Calculated properties

| Crystal | Space group | Functional | Volume [Å³ per atom] |
|---|---|---|---|
| potassium germyl | P21/m | DFT-HSE06 | 17.3 |